- C [Fd-3m], Na on C's site, charge -1, spin 1, about C2v symmetry, nucleus: C with 4 C at 1.47 to 1.55 Å, 1.47 Å from the atom with the most spin, mean of 6 alike: HSE06 isotropic ¹³C hyperfine coupling a -12.1 MHz, axial ¹³C hyperfine coupling b (A∥ = a + 2b) -0.58 MHz, net spin on the atom (in its Voronoi cell) -0.004 electrons, net s spin on the atom (in its PAW sphere) -0.004 electrons, net p spin on the atom (in its PAW sphere) -0.014 electrons